At the r²SCAN level, SrZn2 (space group P6/mmm) shows an energy of formation of -0.25 eV per atom.
At the MGGAC level, manganese monoselenide (space group I-4m2) shows a largest spin moment on one atom of 4.449 μB.
At the r²SCAN level, KLiZnO2 (space group P3m1) shows a mean electron mass of 0.34 electron masses.
At the MACE-MPA-0 (machine-learned potential) level, Al2CuNiPt2Ti2 (space group P-4m2) (-2% uniaxial strain along [001]) shows a volume of 14.3 Å³ per atom.
Experiment gives unstrained AlAs (zincblende, F-43m) a density of 3.76 g/cm³. According to r²SCAN, aluminium arsenide (-1.5% biaxial strain in the (001) plane) has a density of 3.761 g/cm³, a mean distance to the nearest neighbour of 2.445 Å, a shortest distance from As to its first shell of neighbours of 2.445 Å, a longest distance from As to its first shell of neighbours of 2.445 Å and a strain normal to the (001) plane of 1.407 %.
At the vdW-DF level, NbReSe2Te2 (space group P3m1) shows a net moment of 0.00 μB per atom.
At the HSE06 level, Ta2VSiC4 (space group P3m1) shows an elastic constant C33 of 359.0 GPa, an elastic constant C44 of 58.00 GPa, a Poisson's ratio (Hill average) of 0.336, a longitudinal speed of sound in a polycrystal of 6.353 km/s, a transverse speed of sound in a polycrystal of 3.160 km/s and an elastic Debye temperature of 455.9 K.
At the r²SCAN level, CdMgGe2As4 (space group I-4) (-1% uniaxial strain along [100]) shows an energy relative to the unstrained cell of 0.450 meV/atom and a uniaxial stress, positive in tension of -0.571 GPa.
According to PET-OMAD-S (machine-learned potential), chalcopyrite ZnSiSb2 has a volume of 27.1 Å³ per atom.
According to HISS, ordered GaP0.5Sb0.5 (space group R3m) (on the lattice of In2PSb) has a calculated band gap of 0.00 eV.
At the r²SCAN level, MoWSi2C4 (space group P3m1) shows a lattice constant a of 3.101 Å, a lattice constant c of 11.04 Å, a density of 6.940 g/cm³, a mean distance to the nearest neighbour of 1.922 Å, a shortest distance from C to its first shell of neighbours of 1.881 Å and a longest distance from C to its first shell of neighbours of 2.118 Å.
At the r²SCAN level, gadolinium disilicate (space group C2/m) (+1.5% biaxial strain in the (100) plane) shows a largest spin moment on one atom of 6.924 μB, an energy relative to the unstrained cell of 3.426 meV/atom and a mean in-plane stress, positive in tension of 2.722 GPa.
At the SevenNet-l3i5 (machine-learned potential) level, WTiSi3C5 (space group P3m1) shows a shear modulus (Hill average) of 64.08 GPa, a Young's modulus (Hill average) of 173.3 GPa, an elastic constant C11 of 311.6 GPa, an elastic constant C12 of 138.2 GPa, an elastic constant C13 of 121.6 GPa and an elastic constant C33 of 381.1 GPa.
According to PET-OMAD-S (machine-learned potential), Al3Ru5 (space group P-6m2) has a volume of 14.0 Å³ per atom.
At the PBEsol level, SnAu4SiS6 (space group Cm) shows a calculated band gap of 0.84 eV.
According to WC, Mg2Y3Ag (space group P4/mmm) (on the lattice of Mg2Sc3Ag) has a calculated band gap of 0.00 eV.
According to HSE06, Cu4NbIn (space group F-43m) has a volume of 14.4 Å³ per atom.
According to r²SCAN+SOC, Al2Ag2La (space group I4/mmm) (-1.5% biaxial strain in the (110) plane) has a volume of 21.2 Å³ per atom.
According to PBEsol, SnMg2GeO6 (space group R3) has a volume of 10.5 Å³ per atom.
According to SOGGA, Hf2AlC MAX phase (space group P63/mmc) has a calculated band gap of 0.00 eV.
According to PBEsol+DMFT, TiZrGe2Si2 (space group C2) has a largest lasting moment of a d shell in the paramagnet of 0.095 μB, a largest instantaneous moment of a d shell of 1.621 μB and a mass enhancement of the quasiparticles of 1.063.
According to PET-OMat-S (machine-learned potential), SnSiC (space group Imm2) has an elastic Debye temperature of 394.9 K.
According to PBEsol, Be5CdS5Se (space group P3m1) has a lowest optical phonon at the zone centre (negative if imaginary) of 46.49 cm⁻¹, a mean electronic relative permittivity of 5.784, a long-wavelength refractive index (mean over directions) of 2.405 and a birefringence (extraordinary less ordinary index) of 0.077.
At the r²SCAN level, CdN6 (space group C2) (+1.2% uniaxial strain along [100]) (remark: without LO-TO splitting) shows a top optical phonon of 2186 cm⁻¹.